First-principles data

[LDA] MnFePtNi9 (Amm2): net moment = 0.92 μB/atom
[r2SCAN] SrLa2CoO5 (I4/mcm): net moment = 0.00 μB/atom